When the (11-20) surface of ZnHgSeTe [R3m] (4.4 Å film) is calculated with PBE, the ionization potential (IP) is 5.48 eV. We ran SevenNet-l3i5 (machine-learned potential) on Sn3Ge [P-4m2] and found that its volume is 32.6 Å3/atom. We ran PBE on the point defect Bi_Te^0 in BiNaSeTe [R3m] (cell size N_atoms = 28) and found that its net spin magnetic moment per cell is 0.998 μB and its maximum site-projected spin moment is 0.196 μB. When Na2Sn5Bi [I4/mmm] is calculated with WC, the electronic density of states near the Fermi level (within about 0.4 eV) is 0.428 states/eV per atom. We ran PBE+D3 on a freestanding sheet of Cd4I3Br3Cl2 (remark: doubtful: it includes the strain energy of another functional's geometry) and found that its mixing energy relative to isostructural Cd2I3Cl and Cd2Br3Cl sheets is 0.514 meV/atom. When Mg5CaTe6 [Cm] is calculated with PET-OMat-S+D3(BJ) (machine-learned potential), the formation energy from the elements is -0.89 eV per atom. When TiLi4O4 [Cmcm] is calculated with AM05, the calculated largest energy gap near the Fermi level is 4.601 eV and the calculated gap between the highest occupied and lowest unoccupied levels is 4.601 eV. When CuIn2Al3O8 [P1] is calculated with PBE, the maximum site-projected spin moment is 0.088 μB.